{"compound": "cubic copper", "space_group": "Fm-3m", "system": "Cu-site Li at the energy barrier top for 1/6[11-2] shear on (111)", "method": "r2SCAN", "Q_Bader(Li), site nearest the fault plane [e]": 0.84, "shortest interatomic distance from Li at the site adjacent to the fault plane (closest site) [Å]": 2.475, "Bader charge of Li far from the fault [e]": 0.84, "distance between Li and its closest neighboring atom, far from the fault [Å]": 2.539, "relaxation volume far from the fault [Å3]": 0.4}